We ran r2SCAN+rVV10 on a slab model of the orthorhombic Pca21 HfO$_{2}$ (110) surface (free-standing, 8 cation layers) (c as the polar axis, 2 O removed from each side per 36 Å² cell, 2 F added for every O removed) (remark: not checked against measurements) and found that its surface stress along the 5.04 Å cell edge (tensile positive) is -1.16 N/m, its surface stress ⊥ 5.04 Å cell edge (+ tensile, − compressive) is -1.10 N/m and its magnitude of the surface shear stress along the 5.04 Å cell edge is 0.01 N/m.